{"formula": "As2 Ca1 Mg1 Rb2", "sg": "P-4m2, #115", "case": "cell parameters taken from Rb2CaMgSb2", "xc": "HSE06", "calculated minimum vertical band gap [eV]": 1.258}
{"formula": "Cu2HgBrCl2I", "sg": "P1", "xc": "optB88-vdW", "calculated minimum vertical band gap [eV]": 0.417}